Calculations on free carriers (electrons) in C9H6O7Sr (P-1) with HSE06 + SOC (remark: The electrons are so heavy that they may hop rather than move in bands, which the calculation assumes) yield a thermopower S with 1e+18 carriers/cm³ at 300 K of -685 μV/K, a thermopower S with 1e+19 carriers/cm³ at 300 K of -487 μV/K, a thermopower S with 1e+20 carriers/cm³ at 300 K of -288 μV/K and a thermopower S with 1e+21 carriers/cm³ at 300 K of -83 μV/K.